First-principles data

Cleavage fracture on (100) planes in Ga2O3 in C2/m (β-gallia-type structure, axes b < c < a, β = 104°, cut between atomic planes 1.83 Å apart, with O outermost on both sides) was studied in r²SCAN (remark: on a k-mesh that may miss the band edges), where its calculated band gap (at a rigid opening of 1.05 Å) equals 2.57 eV, its calculated band gap (at a rigid opening of 1.4 Å) equals 2.52 eV, its calculated band gap (at a rigid opening of 1.9 Å) equals 2.51 eV, its calculated band gap (at a rigid opening of 2.6 Å) equals 2.56 eV and its calculated band gap (at a rigid opening of 3.6 Å) equals 2.62 eV.
Cleavage through a sheet of Ga on Si sites in the (111) plane of Si in Fd-3m (1.95 Ga per nm² or 1 per 4 primitive cells of the plane, neutral cell, cut between atomic planes 2.36 Å apart) was studied in r²SCAN (remark: on a k-mesh that may miss the band edges), where its calculated band gap (at a rigid opening of 0.25 Å) equals 0.00 eV, its calculated band gap (at a rigid opening of 0.45 Å) equals 0.00 eV, its calculated band gap (at a rigid opening of 0.6 Å) equals 0.00 eV, its calculated band gap (at a rigid opening of 0.65 Å) equals 0.00 eV, its calculated band gap (at a rigid opening of 0.9 Å) equals 0.00 eV and its calculated band gap (at a rigid opening of 1.4 Å) equals 0.00 eV.
Within HSE06, the Σ3 (55-7)/(-1-13)[1-10] asymmetric tilt GB in B1-MgO (remark: from thin grains and few k-points, so it can be tenths of an eV off; the two grains' band edges are offset, which narrows the gap) is found to have a calculated band gap of 4.48 eV, a highest occupied level relative to the bulk valence band maximum of 0.23 eV and a lowest empty level relative to the bulk conduction band minimum of -1.45 eV.
the (10-11) twin boundary in corundum Al2O3 was studied in r²SCAN (remark: from thin grains and few k-points, so it can be tenths of an eV off; the two grains' band edges are offset, which narrows the gap; a lower structure may exist), where its calculated band gap equals 6.50 eV.